First-principles data

otherwise H-covered Si(001)-2×1, with its top layer of Ge, band of the twist of BH2 bonded to two Ge (mixed with the wag of H bonded to B and Ge; one mode per cell) at the reacting site after the step B2H6(g) → BH3* + BH3(g) (at the two atoms of one dimer (bare Ge and bare Ge)), 2.4 nm² cell
functional: r2SCAN+rVV10
remark: the product may have lower forms
share of the named motion in the band: 59 %

reaction 3 IrCl(CO)3(g) + 13 SiH2I2(g) → Ir3Si5(s) + 13/2 SiI4(g) + 3/2 SiCl2(g) + 9 CO(g) + 13 H2(g)
functional: r2SCAN+rVV10//rev-vdW-DF2
remark: this method missed its lab check, putting depositions too far uphill
electronic reaction energy: 0.39 eV
reaction free energy with each gas at 1 bar (200 °C): -7.40 eV
reaction free energy with each gas at 1 bar (300 °C): -8.83 eV
reaction free energy with each gas at 1 bar (400 °C): -10.27 eV

reaction CN* → C* + N* on Al-terminated γ-TiAl(110)
functional: rev-vdW-DF2
remark: not checked against measurements
reaction energy (each species adsorbed separately): -1.36 eV

SiO2(101) surface (α-cristobalite) bearing 4.9 OH/nm² as single silanols, reaction O-H* + SiH(NMe2)3 → O-SiH(NMe2)2* + HNMe2 (first ligand exchange), 1.63 nm² supercell
functional: HSE06-D3(BJ)//r2SCAN+rVV10
remark: not checked against measurements
adsorption energy before reaction (negative if bound): -1.00 eV
reaction energy (from the separated reactants to the separated products): -1.25 eV
reaction energy (from the separated reactants to the separated products, at the best site found): -1.25 eV
reaction energy (from the separated reactants to the adsorbed products, before desorption): -1.53 eV
desorption energy of the gaseous product: 0.27 eV